hydroxylated (-111) surface of monoclinic ZrO2 with 4.5 bridging OH groups per nm², Cl atom (bonded to Al, and to Zr of the surface; accepting an H bond from O) of intact adsorbed AlCl3, coverage 0.75 per nm² by r2SCAN on r2SCAN+rVV10 geometries (remark: a bond of the surface opens) -> ground-state partial charge on Cl from Bader analysis -0.78 e, Q_Bader of Cl (final state, incl. core-hole charge) -0.02 e, ΔN_Bader of the adsorbate (core-hole state minus ground state, overestimates charge transfer) 0.19
bare Cu(100) surface, Cl atom (bonded to 4 Cu of the surface) of reacted SiHCl3 (split into Cl2HSi (on Cu) and Cl (on Cu)), coverage 0.99 per nm² by r2SCAN on r2SCAN+rVV10 geometries (remark: other products may be lower) -> ground-state partial charge on Cl from Bader analysis -0.56 e, Q_Bader of Cl (final state, incl. core-hole charge) -0.05 e, ΔN_Bader of the adsorbate (core-hole state minus ground state, overestimates charge transfer) 0.55
bare (11-20) face of 4H-SiC, Cl atom (bonded to Hf; Cl-Hf 2.33 Å) of intact adsorbed HfCl4, coverage 0.93 per nm² by r2SCAN on r2SCAN+rVV10 geometries -> ground-state partial charge on Cl from Bader analysis -0.59 e, Q_Bader of Cl (final state, incl. core-hole charge) 0.09 e, ΔN_Bader of the adsorbate (core-hole state minus ground state, overestimates charge transfer) 0.30
unpassivated silicon (100) in the p(2×2) tilted-dimer structure, Cl atom (in ClMoO2; bonded to Mo) of reacted MoO2Cl2 (split into ClMoO2 (on Si) and Cl (on Si)), coverage 0.85 per nm² by r2SCAN on r2SCAN+rVV10 geometries (remark: other products may be lower) -> ground-state partial charge on Cl from Bader analysis -0.52 e, Q_Bader of Cl (final state, incl. core-hole charge) 0.09 e, ΔN_Bader of the adsorbate (core-hole state minus ground state, overestimates charge transfer) 0.43